Computed values

B$_{2}$NP (P-4m2, #115) / HSEsol / calculated energy band gap 2.02 eV
Be$_{2}$Ge$_{2}$BiSb$_{3}$ (C2, #5), lattice parameters set to Be$_{2}$Si$_{2}$BiSb$_{3}$ values / r²SCAN (remark: doubtful: the gap is so narrow that the bands may be crossed or inverted) / calculated energy band gap 0.10 eV